DFT results

crystal	space group	system	method	remark	activation energy of diffusion with equilibrium vacancies (Ta-rich) [eV]	activation energy of diffusion with equilibrium vacancies (C-rich) [eV]
TaC	Fm-3m	vacancy-mediated migration of potassium, Ta-site species + V_Ta pair, chemical-potential range cut off by elemental precipitation or spontaneous vacancies, stability against other compounds not imposed	RPBE on r2SCAN geometries	the same calculation in r2SCAN missed its lab check; diffusion in real samples may be far faster	7.66	7.25